Relaxed structures from a DFT study of interstitial O next to interstitial O in Y2O3 (Ia-3)

They can include metastable forms, forms that only their symmetry keeps from distorting, and reference structures, such as a clean host or a free molecule. Many lattices were held, and may come from another functional. Learned potentials proposed many of the starting structures, and made any amorphous part.

A supercell with the defect (98 O and 64 Y atoms, charge -1, net moment 1 μB), relaxed in HSE06:
162
Lattice="0 -10.6089 -10.6089 -10.6089 10.6089 0 10.6089 0 -10.6089" pbc="T T T"
Y 10.595 -10.595 -21.212
Y 5.3 -5.304 -21.212
O 6.786 -6.678 -20.197
O 9.558 -9.099 -19.849
O 1.359 -1.036 -19.72
Y 7.595 -5.265 -18.6
Y -2.324 0.027 -18.564
Y 5.298 -2.641 -18.214
Y 0.016 2.668 -18.238
O 6.348 -6.711 -17.36
O 9.264 -6.29 -17.438
O 3.91 -4.247 -17.41
O 1.39 1.08 -17.424
O 1.03 -3.809 -17.3
O -1.063 -1.466 -17.343
O 6.8 -3.899 -16.959
O -1.474 1.434 -17.005
O 3.814 -1.368 -16.939
Y 8.025 -7.496 -15.976
Y 0.005 -5.291 -15.909
Y 5.31 -5.299 -15.928
Y 2.641 -2.994 -15.91
Y -2.655 -2.28 -15.944
Y -0.008 0.04 -15.945
Y 2.656 2.315 -15.912
O 6.41 -8.944 -15.566
O 3.837 -6.699 -14.882
O -1.505 -3.906 -14.874
O 9.134 -3.907 -14.869
O 1.483 -1.35 -14.903
O -1.392 -0.998 -14.6
O 4.263 -3.805 -14.541
O -4.261 -1.46 -14.497
O 6.36 -1.477 -14.527
O -3.257 1.537 -14.459
O 1.055 1.503 -14.543
O -0.986 3.87 -14.534
O 3.931 -9.603 -14.402
O 6.705 -6.289 -14.445
O 1.388 -4.264 -14.437
O 3.942 1.067 -14.426
Y 5.381 -7.987 -13.629
Y -0.028 -2.555 -13.625
Y -2.313 -5.297 -13.277
Y 3.015 -5.308 -13.286
Y 2.337 0.004 -13.262
Y 7.615 0.011 -13.26
Y -2.282 5.308 -13.267
Y -2.869 -0.255 -13.066
Y 0.006 -7.941 -12.914
Y -5.352 -2.655 -12.878
Y 5.326 -2.653 -12.923
Y -0.014 2.632 -12.912
O 1.403 -6.35 -12.102
O -3.921 -4.26 -12.106
O 6.709 -4.254 -12.103
O -6.751 -1.05 -12.081
O 3.995 -1.034 -12.117
O -1.386 1.072 -12.079
O 1.374 4.249 -12.098
O 4.299 -6.82 -12.023
O -0.974 -3.883 -11.998
O -1.392 -1.706 -12.033
O 1.245 -1.53 -12.043
O 6.357 1.502 -11.994
O 4.249 3.807 -11.991
O -1.029 6.796 -11.986
O -4.277 1.429 -11.945
O -1.479 -6.667 -11.657
O 3.847 -3.947 -11.669
O 6.821 -1.375 -11.655
O 1.464 1.345 -11.665
O 1.483 -9.217 -11.645
O -1.501 3.923 -11.65
O -4.021 -1.44 -11.524
Y -0.094 -0.19 -10.714
Y 2.676 -7.604 -10.628
Y 0.032 -5.321 -10.58
Y -2.639 -2.941 -10.616
Y -7.984 -2.301 -10.594
Y 2.692 -2.331 -10.625
Y -5.362 0.017 -10.59
Y 5.319 0.003 -10.617
Y -2.655 2.28 -10.6
Y 7.954 2.324 -10.616
Y 2.63 2.972 -10.618
Y -5.276 5.283 -10.639
Y -0.006 5.292 -10.609
Y -2.644 7.611 -10.616
O 1.509 -3.938 -9.557
O 3.814 1.374 -9.585
O -3.807 3.918 -9.558
O 1.476 6.68 -9.564
O -1.506 9.246 -9.571
O -6.832 1.4 -9.531
O -1.54 -1.407 -9.378
O 1.073 -6.799 -9.239
O -4.293 -3.819 -9.218
O -6.399 -1.491 -9.201
O 4.275 -1.484 -9.244
O 1.359 -1.086 -9.16
O -1.054 1.45 -9.233
O 1.039 3.809 -9.232
O -4.26 6.783 -9.247
O -1.365 -4.259 -9.143
O -3.948 1.049 -9.088
O 6.684 1.065 -9.124
O 3.912 4.246 -9.12
O -6.669 4.272 -9.142
O -1.387 6.351 -9.123
Y -0.005 -2.654 -8.276
Y -5.307 2.656 -8.297
Y 5.3 2.652 -8.291
Y -0.016 7.963 -8.311
Y 2.326 -5.306 -7.963
Y 2.958 -0.003 -8.012
Y -2.997 5.297 -7.961
Y 2.298 5.302 -7.959
Y -7.62 0.004 -7.941
Y -2.312 0.015 -7.923
Y -0.005 2.631 -7.628
Y -5.311 7.928 -7.647
O -3.93 -1.038 -6.771
O 1.37 1.034 -6.801
O -1.378 4.257 -6.803
O -6.676 6.333 -6.794
O -3.967 9.539 -6.808
O 1.066 -3.816 -6.681
O 4.214 1.445 -6.712
O -6.345 1.496 -6.675
O -4.26 3.816 -6.68
O -1.02 -1.493 -6.624
O 3.747 -1.424 -6.412
O -9.102 3.937 -6.355
O 1.492 3.92 -6.351
O -3.82 6.68 -6.366
O -1.476 1.393 -6.321
Y -2.648 -2.297 -5.295
Y 5.166 -0.137 -5.331
Y -5.301 0.006 -5.3
Y 0.007 0.006 -5.293
Y 2.665 2.302 -5.308
Y -2.644 3.008 -5.305
Y -10.583 5.325 -5.302
Y -5.298 5.312 -5.302
Y -7.97 7.59 -5.302
O 1.506 -1.38 -4.251
O -3.806 1.391 -4.26
O -6.79 3.935 -4.26
O 1.055 1.507 -3.92
O -1.045 3.826 -3.924
O -6.354 6.799 -3.928
O -1.371 -1.031 -3.79
O -3.92 4.267 -3.816
O -9.222 6.357 -3.805
Y 0.001 -2.643 -2.993
Y -5.3 2.659 -3
Y 2.288 0.009 -2.636
Y -7.616 5.293 -2.644
O -1.377 1.067 -1.495
O -9.595 9.13 -1.367
O -6.818 6.677 -1.04
